Calculated properties

When TlIn5S6 (P21/m) is calculated with PBEsol, the theoretical widest band gap in the vicinity of the Fermi level is 0.866 eV and the theoretical E$_{gap}$ (HOMO-LUMO) is 0.866 eV.

When N substituting for O in NaLiSeO4 (I-4) (25% N) is calculated with GW (G₀W₀@HSE06), the theoretical widest band gap in the vicinity of the Fermi level is 4.865 eV and the theoretical E$_{gap}$ (HOMO-LUMO) is 4.865 eV.

When a neutral Ag-on-Rb antisite in Rb2ScAgF6 (Fm-3m) (30-atom cell) is calculated with PBEsol (remark: doubtful: the cell's symmetry or starting geometry may have kept it from a lower structure), the theoretical widest band gap in the vicinity of the Fermi level is 1.379 eV and the theoretical E$_{gap}$ (HOMO-LUMO) is 1.379 eV.

When a neutral V$_{\mathrm{Pd}}$ center in orthorhombic CsRbPdS$_{2}$ (Imm2, No. 44) (35-atom cell) is calculated with DD-r2SCANH (remark: doubtful), the theoretical widest band gap in the vicinity of the Fermi level is 1.883 eV.